Computed values

We ran r²SCAN on Ag2HgGeS2Te2 (Fmm2) (on the lattice of Ag2HgSnS2Te2) (remark: without LO-TO splitting) and found that its highest Γ-point phonon frequency is 330 1/cm.

We ran HSE06 on CrCo3 (Pm-3m) and found that its formation energy is -0.02 eV/atom.